Calculations on Fm-3m Fe3Si(111) on C2/c Lu2SiO5(10-1) with r2SCAN+rVV10 (remark: this method failed a lab check: work of separation) yield an ideal work of separation (W_sep) of 1.44 J m-2. Calculations on P-3m1 CaMg2Bi2(0001) contacted by P63/mmc WB2(0001) with r2SCAN+rVV10 with HSE06 band edges (remark: this method failed a lab check: a barrier's change between two metals on one substrate) yield a Schottky barrier to the conduction band of 0.0287 eV. With r2SCAN+rVV10 with HSE06 band edges, we obtain for an Immm LiC(011)/Pm-3m Mg3NF3(100) junction a valence band lineup (LiC measured from Mg3NF3) of -0.790 eV and a conduction band lineup (LiC measured from Mg3NF3) of -1.63 eV. With r2SCAN+rVV10 with HSE06 band edges, we obtain for a F-43m YPtSb(100)/Fm-3m Xe(100) junction a valence band lineup (YPtSb measured from Xe) of 4.74 eV and a conduction band lineup (YPtSb measured from Xe) of -1.59 eV. Calculations on Fd-3m CoAl2O4(110) on top of Fd-3m Si(110) with r2SCAN+rVV10 yield an ideal work of separation (W_sep) of 1.75 J m-2, a minimum interfacial distance of 1.73 Å and an interfacial dipole energy of -1.21 eV. Calculations on NdNiGe3 (space group No. 65) (partner: Ru(0001), face: (0 1 0)) with DFT-r2SCAN yield a r2SCAN work of adhesion to Ru(0001) of 3.73 J m-2, a r2SCAN wetting ratio with Ru(0001) of 0.663 and an interfacial energy with Ru(0001) (r2SCAN) of 0.82 J m-2. With r2SCAN+rVV10, we obtain for P42/mnm MgF2(100) on top of Fd-3m Ge(100) an ideal work of separation (W_sep) of 0.390 J m-2, a minimum interfacial distance of 2.12 Å and an interfacial dipole energy of 0.448 eV. With HSE06 + spin-orbit coupling, we obtain for the junction between SiGe (Ge fraction 0.9375) and SiGe (Ge fraction 0.1875) grown on Si(001) a conduction band lineup (Si0.8125Ge0.1875 measured from Si0.0625Ge0.9375) of -0.304 eV, a valence band lineup (Si0.0625Ge0.9375 measured from Si0.8125Ge0.1875) of 0.786 eV, a calculated Eg(Si0.0625Ge0.9375) of 0.498 eV and a calculated Eg(Si0.8125Ge0.1875) of 0.980 eV. With r2SCAN+rVV10, we obtain for Cc Ga2Se3(010) on F-43m GaAs(110) an ideal work of separation (W_sep) of 1.20 J m-2, a minimum interfacial distance of 2.42 Å and an interfacial dipole energy of -0.304 eV. Calculations on P-3m1 La2O3(0001) on F-43m AlAs(111)A with r2SCAN+rVV10 yield an ideal work of separation (W_sep) of 1.96 J m-2, a minimum interfacial distance of 1.83 Å and an interfacial dipole energy of -1.97 eV. With DFT-r2SCAN, we obtain for S in the Ag matrix (T = 450 K) an intergranular segregation free energy of -0.514 eV, a minimum segregation energy of -0.754 eV and a ΔV per solute atom of 1.37 Å3. With r2SCAN+rVV10, we obtain for Pnma FeB(110) on top of Pnnm Bi2O2S(011) (remark: this method failed a lab check: work of separation) an ideal work of separation (W_sep) of 1.57 J m-2. Calculations on a P42/mnm MgF2(100)/F-43m TbNiSb(110) junction, fit 2 with r2SCAN+rVV10 with HSE06 band edges (remark: 4f levels left out) yield a valence band lineup (MgF2 measured from TbNiSb) of -7.38 eV and a conduction band lineup (MgF2 measured from TbNiSb) of 1.80 eV. Calculations on Cmm2 V2MoO8(100) on top of Cmcm BaZnOS(010) with r2SCAN+rVV10 yield an ideal work of separation (W_sep) of 1.10 J m-2 and a minimum interfacial distance of 1.62 Å. Calculations on an amorphous Ga0.9Hf0.1O1.13N0.28/GaN gate stack with DFT-r2SCAN (remark: a learned potential made the glass) yield an insulator mass density ρ of 5.48 g/cm^3 and an optical dielectric constant of the insulator of 3.84. With r2SCAN+rVV10, we obtain for I4/mmm Sr4As2O(101) on P42/mnm MgF2(100) an ideal work of separation (W_sep) of 0.748 J m-2, a minimum interfacial distance of 2.40 Å and an interfacial dipole energy of -1.86 eV.